{"compound": "α-cristobalite SiO2(101) with 4.9 single silanols per nm²", "system": "band of the torsion of OH bonded to Si (one mode per cell) at the reacting site before the step Hf-O-H* + HfCl4 → Hf-O-HfCl3* + HCl (earlier: HfCl4 binds at O-H and loses Cl as HCl, then H2O replaces the grafted group's Cl with OH, releasing HCl (three times)), 1.6 nm² cell", "method": "DFT-PBEsol", "remark": "not checked against measurements; rough, from few k-points", "infrared intensity (per cell, summed over both in-plane directions) [km/mol]": 130}